DFT results

HF-modified H-Si(110) (originally one H on each top Si, 2.4 HF/nm² added), recoil ejection of H from the surface, T = 0 K, cell area A = 1.25 nm², E_recoil = 3.897 eV, outward and ⊥ surface, H bound to 1 surface Si, height −0.70 Å relative to the topmost atom, single trajectory by r2SCAN molecular dynamics → force on hydrogen directed back towards the surface at 2.07 fs 2.90 eV/Å, force on hydrogen directed back towards the surface at 4.71 fs 2.52 eV/Å, force on hydrogen directed back towards the surface at 8.57 fs 0.92 eV/Å, force on hydrogen directed back towards the surface at 13.94 fs 0.40 eV/Å